revPBE+D3(BJ) predicts that a sheet of AlB2N3 (remark: doubtful: the cell and its end members may not have kept one structure) has an alloy formation energy referenced to the corresponding BN and AlN sheets of 123.0 meV per atom.